Calculated properties

Au3HfTe4 (space group P-43m)
functional: HSE06
phonon mean-free-path at a normalised accumulated thermal conductivity of 0.5 at room temperature (Peierls–Boltzmann equation, HSE06): 49.0 nm
HSE06-BTE ratio of four-phonon to total scattering for heat-conducting modes at room temperature: 18.0 %

ScMoO4 (space group Pbcn)
functional: HSE06
phonon mean-free-path at a normalised accumulated thermal conductivity of 0.5 at room temperature (Peierls–Boltzmann equation, HSE06): 26.8 nm
HSE06-BTE ratio of four-phonon to total scattering for heat-conducting modes at room temperature: 3.1 %
κL enhancement of the isotopically pure crystal over natural abundance at room temperature in HSE06: 1.19 %